Calculated properties

## platinum manganese (110) deposited on Ba2ZnBi2(011)
r²SCAN+rVV10 with HSE06 band edges results
remark: this method failed a lab check: a barrier's change between two metals on one substrate
electron barrier: 0.0934 eV
hole barrier: -0.0616 eV

## LuMg(100)/FeAl3Si2(001)
r²SCAN+rVV10 results
work of separation: 3.15 J/m²
shortest distance across: 2.64 Å
contact potential: -1.12 eV

## tantalum disulfide (0001) deposited on NaTlO2(10-14)
r²SCAN+rVV10 with HSE06 band edges results
remark: this method failed a lab check: a barrier's change between two metals on one substrate
electron barrier: 1.14 eV
hole barrier: 0.692 eV

## sodium selenide (110)/copper gallium diselenide (110), lattice match 2
r²SCAN+rVV10 results
work of separation: 0.525 J/m²
shortest distance across: 2.41 Å
interface dipole: -1.36 eV

## 4H-SiC channel with an a-Y0.5Zr0.5O1.07N0.46 dielectric
r²SCAN with hybrid band edges results
remark: a learned potential made the glass; this method failed a lab check: barrier for electrons
electron barrier: -0.0960 eV

## YRh3Si2 (Imma)
DFT-r2SCAN results
shear modulus: 103 GPa
Young's modulus: 262 GPa

## Ga3CuAs2Se2 (P-4m2, no. 115)
DFT-r2SCAN results
net magnetic moment: 0.00 μB/atom

## tantalum(110)/BaCu2Se2(100)
r²SCAN+rVV10 results
shortest distance across: 2.53 Å
interface dipole: 0.0963 eV